gaseous Mo(EtCp)(CO)2(NO)⁺, doublet, cation of: dicarbonyl(ethylcyclopentadienyl)(nitrosyl)molybdenum by ωB97X-D3(BJ) -> energy of zero-point vibrations 4.547 eV
gaseous SiCl4(PMe3), name: tetrachloro(trimethylphosphine)silicon by ωB97X-D3(BJ) -> energy of zero-point vibrations 3.357 eV